1. Ba2Au6AlTl5 [Pm]: AM05 density of states within about 0.4 eV of the Fermi level 0.383 states/eV per atom
2. CoMoSi [#62]: LDA density of states within about 0.4 eV of the Fermi level 0.840 states/eV per atom
3. CrZr2Hf3N6 [#10], +2% strain along the [100] axis, no transverse cell relaxation: r2SCAN density of states within about 0.4 eV of the Fermi level 0.321 states/eV per atom, spin polarisation near the Fermi level 0.48 %, largest spin moment on one atom 2.476 μB
4. Fe4O5 [Cmcm]: rev-vdW-DF2 (remark: not the ground state) density of states within about 0.4 eV of the Fermi level 1.060 states/eV per atom, spin polarisation near the Fermi level -42.75 %, largest spin moment on one atom 3.699 μB
5. NbMo3Se8 [#187]: LDA density of states within about 0.4 eV of the Fermi level 0.236 states/eV per atom
6. Ni7Ta [#12], ferromagnetic configuration: vdW-DF2 density of states within about 0.4 eV of the Fermi level 1.352 states/eV per atom, spin polarisation near the Fermi level -11.11 %
7. CaTaO3 [I4/mcm], on the lattice of SrTaO3: LDA density of states within about 0.4 eV of the Fermi level 0.296 states/eV per atom
8. InCdPt10 [#65], biaxially strained by +1.6% in the (001) plane: PBEsol density of states within about 0.4 eV of the Fermi level 0.858 states/eV per atom, energy relative to the unstrained cell 4.781 meV/atom, mean in-plane stress, positive in tension 2.948 GPa
9. TiMo4Se8Te2 [#156]: v2-sregTM density of states within about 0.4 eV of the Fermi level 0.500 states/eV per atom
10. SnPt2SeS2 [C2/m]: optB88-vdW density of states within about 0.4 eV of the Fermi level 0.318 states/eV per atom
11. Al3Mo5 [#140], at a pressure of 4 GPa: PBEsol density of states within about 0.4 eV of the Fermi level 0.597 states/eV per atom
12. HfZrSnSe6 [R-3], R-3 order with 0% unlike pairs: rev-vdW-DF2 density of states within about 0.4 eV of the Fermi level 0.211 states/eV per atom, energy relative to the R3 order -16.07 meV/atom
13. spinel tricobalt tetraselenide [#227]: r2SCAN density of states within about 0.4 eV of the Fermi level 0.717 states/eV per atom, shear modulus (Hill average) 39.84 GPa, Young's modulus (Hill average) 107.2 GPa, elastic constant C11 156.7 GPa, elastic constant C12 93.98 GPa, elastic constant C44 46.76 GPa
14. BiPd4Hf4Sb3 [#42], same cell size and shape as Hf4Ni4BiSb3: r2SCAN+rVV10 density of states within about 0.4 eV of the Fermi level 0.615 states/eV per atom
15. CoTiSi [#62], -2% axial strain in the [100] direction: WC density of states within about 0.4 eV of the Fermi level 0.772 states/eV per atom
16. IrMo [#62]: r2SCAN density of states within about 0.4 eV of the Fermi level 0.753 states/eV per atom
17. VNb3Te8 [#187]: r2SCAN+D3(BJ) density of states within about 0.4 eV of the Fermi level 0.458 states/eV per atom, spin polarisation near the Fermi level -7.29 %, shear modulus (Hill average) 22.80 GPa, Young's modulus (Hill average) 56.53 GPa, elastic constant C11 99.19 GPa, elastic constant C12 31.09 GPa
18. V2SnHf2Se10 [#164]: rVV10 density of states within about 0.4 eV of the Fermi level 0.450 states/eV per atom, spin polarisation near the Fermi level 68.77 %, largest spin moment on one atom 1.341 μB, magnetocrystalline anisotropy (positive for an easy axis) -0.080 meV/atom, magnetocrystalline anisotropy per volume (positive for an easy axis) -0.525 MJ/m³, orbital moment of the most magnetic element -0.029 μB
19. ReTa4Te10 [#8], biaxially strained by -2% in the (001) plane: optPBE-vdW density of states within about 0.4 eV of the Fermi level 0.528 states/eV per atom
20. LuNi2Ge2 [I4/mmm], on the lattice of UNi2Ge2: PBEsol density of states within about 0.4 eV of the Fermi level 0.652 states/eV per atom
21. LaWO4 [C2/c], +2% biaxial strain in the (010) plane: rMS-RPBEl density of states within about 0.4 eV of the Fermi level 0.467 states/eV per atom
22. Ni2CuTi5 [#123]: r2SCAN+rVV10 density of states within about 0.4 eV of the Fermi level 1.453 states/eV per atom, energy relative to the I4/mmm order -0.671 meV/atom
23. Zn2Sn5Se3Te4 [#44]: r2SCAN-L density of states within about 0.4 eV of the Fermi level 0.194 states/eV per atom
24. AlLa2 [#62]: PBEsol density of states within about 0.4 eV of the Fermi level 1.054 states/eV per atom